WC predicts that corundum-type O<sub>3</sub>Rh<sub>2</sub> has a cell volume per atom of 10.5 Å³ per atom.